First-principles data

melt-quenched amorphous InGaZnO4 (quench rate 3 K/ps), metal with a share of the trapped electrons at interstitial H (charge -1; with two electrons trapped on metals) / HSE06 on r2SCAN geometries (remark: such values missed their lab check; a learned potential made the glass; some sites may ionize in a larger cell; most sites include a lasting rearrangement of the glass; most sites are probably less stable than at charge +1) / size of the quadrupole coupling C_Q of ⁷¹Ga (highest of 10 sites where that is Ga): 29.2 MHz / scatter (1σ) of the size of the quadrupole coupling C_Q of ⁷¹Ga (over 10 sites where that is Ga): 6.9 MHz